ωB97X-D3(BJ) gives the product complex of the gas-phase ligand exchange Ru(C2H5)Cp(CO)2 + AlCl3 → RuCpCl(CO)2 + Al(C2H5)Cl2 (spin singlet) a d(Al–C) for the bond formed by the reaction of 1.94 Å and an Al-C MBO (bond formed on reaction) of 1.05.

PBE0-D3(BJ) gives gaseous AlMe an Al-C bond distance, center to ligand of 1.987 Å, an IAO atomic charge at the Al centre of 0.43 e and a Bader charge of the central Al atom of 0.80 e.

ωB97X-D3(BJ) gives the reactant complex of the gas-phase ligand exchange RhCp(CO)2 + Al(CH3)3 → Rh(CH3)(CO)2 + Al(CH3)2Cp (spin singlet) a d(Al–C) for the bond formed by the reaction of 3.25 Å and an Al-C MBO (bond formed on reaction) of 0.00.

ωB97X-D3(BJ) predicts that the gas-phase insertion AlH(CH3)2 + SiH2 → AlH(SiH2CH3)(CH3) has a length of the first reactant's aluminum–carbon bond undergoing reaction of 1.95 Å, a Mayer bond order of the reacting Al-C bond in the first reactant of 1.06 and a Hirshfeld atomic charge on aluminum in reactant 1 of 0.55 e.

ωB97X-D3(BJ) gives gaseous AlEt2⁻ (singlet, anion of: diethylaluminium) a r(Al-C) (center to ligand) of 2.049 Å and an angle subtended at Al by two C atoms of 97 °.

ωB97X-D3(BJ) predicts that a ligand-transfer intermediate in the gas-phase reaction Al(CH<sub>3</sub>)<sub>3</sub> + AlH<sub>3</sub> → AlH(CH<sub>3</sub>)<sub>2</sub> + AlH<sub>2</sub>(CH<sub>3</sub>) (on the singlet surface, new bonds made with the old ones still present) has a d(Al–C) for the bond formed by the reaction of 2.11 Å and an Al-C MBO (bond formed on reaction) of 0.63.

ωB97X-D3(BJ) gives the transition state of the gas-phase reaction Al(CH3CH(CH3)O)(CH3)2 + Si(OH)(OSiH3)3 → Al(CH3CH(CH3)O)(CH3)(OH) + Si(CH3)(OSiH3)3 (singlet path; second reactant: a molecular model of a lone silanol; surface modeled: silica) a r(Al–C) for the bond being broken of 2.32 Å, a Mayer bond index of the breaking Al···C bond of 0.33, a r(Si–O) for the bond being broken of 1.86 Å, a Mayer bond index of the breaking Si···O bond of 0.71, an Al···O separation in the nascent bond of 1.78 Å and a Mayer bond order of the forming Al-O bond of 0.76.

ωB97X-D3(BJ) gives gaseous AlMe(NHMe)⁺ (singlet, cation of: methyl(methylamido)aluminium) a r(Al-C) (center to ligand) of 1.907 Å, an Al–N separation of 1.717 Å and an angle subtended at Al by C and N of 179 °.